DFT results

We ran DFT (r2SCAN) on ullmannite-type IrBiSe and found that its high-frequency dielectric constant is 20.9, its ε_ion is 6.55, its refractive index n is 4.57, its n_max − n_min is 0.000, its R (below Eg) is 0.411 and its electronic polarisability is 13.2 Å³ per formula unit.

When MnBr2 in No. 166 is calculated with r²SCAN+U+rVV10 and HSE06, the high-frequency dielectric constant is 3.65, the ε_ion is 3.51, the refractive index n is 1.91, the n_max − n_min is 0.154, the R (below Eg) is 0.098 and the electronic polarisability is 9.05 Å³ per formula unit.

When CuYOS in No. 129 is calculated with DFT (r2SCAN), the high-frequency dielectric constant is 6.45, the ε_ion is 14.5, the refractive index n is 2.54, the n_max − n_min is 0.214, the R (below Eg) is 0.189 and the electronic polarisability is 9.33 Å³ per formula unit.

We ran hybrid DFT (HSE06) on TiVO4 in P21/c and found that its high-frequency dielectric constant is 6.87, its refractive index n is 2.62, its n_max − n_min is 0.052, its R (below Eg) is 0.201 and its electronic polarisability is 9.60 Å³ per formula unit.